Computed values

r2SCAN meta-GGA predicts that the Sr-Mg-Pt-Au compound SrMg₂PtAu (space group I4mm) has a ρλ along the worst axis of 17.2 ×10⁻¹⁶ Ω m².